Calculations on the reaction RuEt(CO)2* + H2 → RuH(CO)2* + C2H6 on amorphous Al2O3 with 7.2 OH per nm², carrying the product of O-H* + RuCpEt(CO)2 → O-RuEt(CO)2* + CpH (supercell area of 1.11 nm²) with r²SCAN+rVV10 (remark: one patch of a glass that a learned potential made; the precursor's own reaction is doubtful; the slab has a lower form) yield a length of the Ru-H bond created by the reaction, measured in the product of 1.55 Å.